Calculations on rhombohedral strontium bismuth oxide (Sr3BiO6) [No. 148] with r2SCAN yield a Drude plasma energy ħΩ_p of 0.99 eV, an rms band velocity at the Fermi level of 0.93 ×10⁵ m/s, a product of electrical resistivity ρ and carrier mean free path λ of 49.3 ×10⁻¹⁶ Ω m², a smallest principal plasma frequency of 0.89 eV, a largest principal value of ωp of 1.03 eV and a resistivity–mean free path product along the best axis of 45.8 ×10⁻¹⁶ Ω m².
With r2SCAN, we obtain for orthorhombic Fe-Ni-Rh compound FeNi2Rh3 [No. 65] a Drude plasma energy ħΩ_p of 5.55 eV, an rms band velocity at the Fermi level of 4.30 ×10⁵ m/s, a product of electrical resistivity ρ and carrier mean free path λ of 8.63 ×10⁻¹⁶ Ω m², a smallest principal plasma frequency of 5.14 eV, a largest principal value of ωp of 5.97 eV and a resistivity–mean free path product along the best axis of 6.98 ×10⁻¹⁶ Ω m².